Simulation summary

Crystal, Space group, System, Theory, Theoretical bandgap energy [eV]
Au2Ge, Pmma, no spin, r²SCAN, 0.0